{"formula": "•Si≡O3 center with Br added close to the SiO₂/4H-SiC{0001} interface", "case": "4.6 Å into the amorphous SiO2 from interface 1, the Si face, (0001), of 4H-SiC against SiO2", "xc": "HSE", "remark": "one site in one model; shallow levels aren't counted; a lower structure may be missing", "stable charge across the gap of 4H-SiC [e]": 0.00}
{"formula": "a C dangling bond (backed by three Si) with N in place of the C near the interface of Al2O3 on 4H-SiC(0001)", "case": "1.0 Å into the 4H-SiC from interface 2, the C face, (000-1), of 4H-SiC against Al2O3", "xc": "r²SCAN", "remark": "one site in one model; shallow levels aren't counted", "stable charge across the gap of 4H-SiC [e]": 0.00}